Calculated properties

GeSi5C6 (space group P-4m2, no. 115), on the lattice of SnSi5C6 / GFN1-xTB (tight binding) / bulk modulus 187 GPa
Au4CoSn2S7 (space group C2, no. 5) / MACE-MPA-0 (machine-learned potential) (remark: not the ground state) / bulk modulus 14 GPa